tetragonal BaRhSiH [P4/nmm]; r²SCAN; enthalpy of formation: -0.80 eV atom⁻¹
TiSn4S6 [Cc]; r2SCAN+rVV10; enthalpy of formation: -0.66 eV atom⁻¹